First-principles data

When tetragonal Ca$_7$Ni$_4$Sn$_{13}$ (space group P4/m, No. 83) (r2SCAN structure) is calculated with LAK + Boltzmann transport with a constant mean free path (remark: not checked against measurements), the orbital MR (B ⊥ I, Bλ = 100 T nm, three-axis average) is 4.0 %, the orbital MR (B ⊥ I, Bλ = 1000 T nm, three-axis average) is 88 %, the three-axis-averaged longitudinal orbital magnetoresistance at Bλ = 100 T·nm is 1.9 % and the three-axis-averaged longitudinal orbital magnetoresistance at Bλ = 1000 T·nm is 22 %.
When a Zn atom (bonded to 4 O; 3.38 Å from the defect) at an O vacancy holding one H (charge +1; as H on metal; the missing O was bonded to 2 In and 1 Zn; nearest metals In at 2.1 Å, In at 2.1 Å, Zn at 2.7 Å, Zn at 3.6 Å and Zn at 3.6 Å) in a-InGaZnO$_4$ at a low density of 5.53 g/cm³ is calculated with HSE06 on r²SCAN geometries (remark: such values missed their lab check; a learned potential made the glass), the ⁶⁷Zn quadrupole coupling constant (C_Q) is -21.0 MHz.
We ran HSE06 (relaxed in HSE06) on one added water molecule (whole or as two hydroxyls) in amorphous In-Ga-Zn oxide (In:Ga:Zn = 3:1:1) (at a site beside a void where it rests at charge 0 as two hydroxyls, with O bonded to In at 2.15 Å, In at 2.18 Å, Zn at 2.24 Å, and O bonded to In at 2.12 Å, In at 2.29 Å, Fermi level at the conduction band minimum, against water vapour) (remark: a learned potential made the glass; not checked against measurements, and a related check on crystals missed; without dispersion; one site in one model) and found that its formation energy of the defect in the 0 charge state is -1.13 eV.
We ran r²SCAN+rVV10 on the band of the bend of OH bonded to Si (mixed with the Si-O stretch of OH bonded to Si; motion of the slab's own bonds; the higher in wavenumber of 2 such; one mode per cell) at the reacting site before the step O-H* + Si2Cl6 → O-Si(SiCl3)Cl2* + HCl (SiCl3 = trichlorosilyl) on amorphous SiO2 with 4.1 OH per nm² (1.5 nm² cell) (remark: not checked against measurements; one small patch, and a learned potential made the glass; less sure, as it couples to atoms that were held) and found that its I$_{IR}$ per cell (E ⊥ surface) is 79 km/mol.
When the gas-phase dissociation iPr-fmd⁺ (rearranged) → (CH3)2CHNCH⁺ + NiPr (parent molecule: the neutral radical of the N,N'-diisopropylformamidinato ligand) is calculated with ωB97M-V//ωB97X-D3(BJ) (remark: not checked against measurements), the dissociation energy at 0 K is 4.04 eV.
When an O atom (bonded to 2 Ga and 1 Zn at 1.82 to 1.96 Å) in amorphous In-Ga-Zn oxide (In:Ga:Zn = 4:2:3) (defect-free, quenched sample 4) is calculated with HSE06 on r²SCAN geometries (remark: such values missed their lab check; a learned potential made the glass), the nuclear quadrupole coupling constant C_Q of ¹⁷O is 5.05 MHz.
We ran HSE06-D3(BJ)//r²SCAN+rVV10 on the etch step (*Si)GeH2(OH) → *Si(OH) + GeH2(g) (GeH2 leaving) on Si(111) surface with each topmost Si atom bonded to one H atom (1.15 nm² cell) (remark: r2SCAN+rVV10 missed its lab check on barriers; the products lie above the transition state; the saddle covers only part of the step) and found that its ΔE‡ is 1.32 eV and its overall barrier height (greatest energy of any state above any preceding one, desorption steps included) is 1.77 eV.
When an oxygen-for-nitrogen substitution (O$_\text{N}$) in beta-N$_4$Si$_3$ (space group P6$_3$/m, No. 176) (on the N site with 3 Si neighbours at a mean 1.74 Å, net spin 1 μB at charge -2 and 0 μB at charge -3, in a metastable form at charge -2) is calculated with r²SCAN (remark: it has rearranged away from the named sites; one charge is never the lowest (negative U); such energies were too low in their lab check), the vertical emission energy for radiative capture of an electron by the defect in charge state -2 is 0.98 eV, the vertical photoionization energy for electron emission from charge state -3 is 2.83 eV, the vertical luminescence energy for valence-band hole capture, initial defect charge -3 is 2.16 eV and the vertical absorption energy for exciting a valence band electron to the defect at charge -2 is 4.01 eV.
We ran PBEsol ΔSCF on HSE06 geometries on an O atom (bonded to 2 Si at 1.63 to 1.64 Å with an angle of 121°; 2.8 Å from the defect's centre; 2.1 Å into the amorphous SiO2 from the interface) at an O vacancy (charge 0; 2.5 Å into the amorphous SiO2 from the interface) in a stack of (110)Si/SiO$_2$ structure (remark: atoms' shifts narrowly missed their lab check; one small model of the interface) and found that its O 1s BE shift (reference: mean peak position inside the amorphous SiO$_2$, defect absent) is -0.77 eV, its initial-state term of the O 1s XPS chemical shift, measured from the mean peak position within the amorphous SiO$_2$ layer of the model without the defect is -0.13 eV and its O 1s binding energy shift arising from final-state effects, relative to the average line inside the amorphous SiO$_2$ in the absence of the defect is -0.64 eV.
When a single Co adatom on one layer of pseudomorphic Cu on Mo(110) is calculated with r²SCAN+rVV10 (remark: this method missed its lab check on metal adatoms; the added element's arrangement is assumed; one such structure, met by chance), the adsorption energy vs. the gas-phase atom in the incorporated or restructured geometry is -4.062 eV.
We ran r²SCAN ΔSCF on r²SCAN+rVV10 geometries on a C atom (bonded to 3 H and Si; one of 3 alike) of intact adsorbed SiMe3(OEt) on amorphous HfO2 with 6.7 OH per nm² (coverage 0.84 per nm²) (remark: not checked against measurements; one small patch, and a learned potential made the glass) and found that its core-level C 1s binding-energy shift (relative to C bonded to 3 H and Si in gaseous SiMe3(OEt)) is -0.98 eV, its initial-state part of the C 1s shift (relative to C bonded to 3 H and Si in gaseous SiMe3(OEt)) is 0.20 eV and its final-state (screening) part of the C 1s shift (relative to C bonded to 3 H and Si in gaseous SiMe3(OEt)) is -1.18 eV.
We ran binary-encounter-Bethe (BEB) theory on Hartree-Fock orbitals with an ωB97M-V threshold on gaseous SnCl2 (name: tin dichloride) (remark: not checked against measurements) and found that its total electron impact ionisation cross-section at 100 eV is 9.59 Å², its total electron impact ionisation cross-section at 200 eV is 7.19 Å², its total electron impact ionisation cross-section at 500 eV is 4.02 Å² and its total electron impact ionisation cross-section at 1000 eV is 2.39 Å².
We ran HISS on one added water molecule (whole or as two hydroxyls) in amorphous In-Ga oxide (In:Ga = 1:2) (at a site beside a void where it rests at charge 0 as two hydroxyls, with O bonded to In at 2.20 Å, In at 2.42 Å, In at 2.51 Å, and O bonded to Ga at 1.94 Å, Ga at 2.00 Å) (remark: a learned potential made the glass; not checked against measurements, and a related check on crystals missed; one site in one model) and found that its energy of the hydroxyl pair with respect to the undissociated molecule is -0.10 eV.
We ran ωB97M-V/SMD//B3LYP-D4 on the first transition state in the aqueous cleavage of the Si-H bond of Si(GeH3)2(SiH3)-H (a cluster model of SiGe) by water (3 further explicit waters, in pure water, associative path; at this point: Si-O forms and 2 H transfers) and found that its bond order (Wiberg) of the Si–H linkage to the departing fragment is 0.90, its IAO-derived charge of the silicon center is 0.47 e, its partial charge on the leaving hydrogen from intrinsic atomic orbital analysis is -0.15 e and its Wiberg bond index of the forming Si–O bond is 0.41.
We ran rev-vdW-DF2 on the step TiF$_2$* + H* → TiF* + HF* on the Si-terminated (111) facet of the C54 phase of TiSi$_2$ (remark: this method missed its lab check; the saddle is only one stage's, and another may be higher; DFT didn't follow the whole path) and found that its E$_{TS}$ − E$_{IS}$, with the reactants adsorbed separately as the initial state is 1.34 eV.
We ran HSE on P6_3mc GaN (stress-free) (remark: not checked against measurements) and found that its v$_L$ along c at constant D is 8.17 km s⁻¹.
We ran r²SCAN+rVV10 on tetragonal (P42/nmc) HfO2 with Y on 6.25% of the cation sites and compensating vacancies on 1.56% of the O sites (stress-free, one quasi-random Hf30Y2O63 cell) and found that its mass density is 10.255 g/cc and its effective frequency of the polar phonons is 169 cm-1.
When a vacuum-separated ZrO$_2$ (001) slab containing 6 cation layers and constructed from the monoclinic structure (space group P21/c) (with 2 NH3 taken up on each face per 27 Å² cell) is calculated with r²SCAN+rVV10 (remark: not checked against measurements; sensitive to the arrangement of H; the k-mesh can miss a band edge), the ionization energy averaged over both surfaces is 4.46 eV.
When the reaction Hf(NMe2)4 → Hf(NMe2)3* + NMe2* (Hf(NMe2)4 = tetrakis(dimethylamido)hafnium) at a full inhibitor layer of hexafluoroacetylacetone (enol) (bound by Hhfac → C5HO2F6* + ½ H2; 2.5 per nm²) on clean Ru(0001) (1.57 nm² cell, gas at 10 Pa) is calculated with transition-state theory on r²SCAN+rVV10 (remark: not checked against measurements; an unconfirmed saddle; the inhibitors move aside, over an unknown barrier; the product can fall back, so it assumes a further step that takes 1 s; with estimated vibrations), the log10(r$_{net}$ / s⁻¹) per site at 150 °C, competing reactions neglected is -20.1, the log10(r$_{net}$ / s⁻¹) per site at 250 °C, competing reactions neglected is -19.9 and the log10(r$_{net}$ / s⁻¹) per site at 350 °C, competing reactions neglected is -19.9.
We ran r²SCAN on Cu-doped Σ5 (310)[001] symmetric tilt grain boundary in fcc Al (interstitial, 0.99 solute atoms per nm²) and found that its closest Cu-Al approach is 2.43 Å and its dilation normal to the GB plane relative to the clean GB is 0.06 Å.
When vacancy-assisted copper migration in cubic CNb (space group Fm-3m, No. 225) (on C's site, paired with a vacancy of C) is calculated with RPBE on r²SCAN geometries (remark: not checked against measurements; the ideal crystal is unstable in this method), the impurity–vacancy binding energy (positive if attractive) is -0.04 eV.
When Mn at the Rh(111)/3C-SiC(111) coincidence interface with Si-terminated SiC (one solute atom per 0.75 nm², matched at 4:3 surface cells, rotated by 30°, SiC strained by 0.7% and 0.7%) is calculated with GGA-PBEsol (remark: the same calculation in r2SCAN missed its lab check; an idealized interface, with no sites tried inside the SiC; the conductor would break within itself first), the Rice-Wang strengthening energy per solute atom (positive = strengthening, negative = embrittling), solute remaining on the Rh surface is -0.02 eV.
We ran RPBE on rescaled rev-vdW-DF2 geometries on a layer of atomic O on the stepped Ir(211) surface (9.6 O atoms/nm²) (remark: the same calculation in rev-vdW-DF2 missed its lab check on pure metals) and found that its mean adsorption energy per O atom (O taken from gaseous H2O minus H2, negative if exothermic) is 0.97 eV.
When Fe on Al's site in MgAl2O4 spinel (space group Fd-3m) is calculated with DD-RSH-CAM, the nearest-neighbour distance d$_{NN}$ of Fe (neighbour: O), charge +2 is 1.89 Å, the magnitude of the Fe displacement from its lattice site for defect charge +2 is 0.00 Å, the nearest-neighbour distance d$_{NN}$ of Fe (neighbour: O), charge +1 is 1.89 Å, the magnitude of the Fe displacement from its lattice site for defect charge +1 is 0.00 Å, the nearest-neighbour distance d$_{NN}$ of Fe (neighbour: O), charge 0 is 2.00 Å and the magnitude of the Fe displacement from its lattice site for defect charge 0 is 0.00 Å.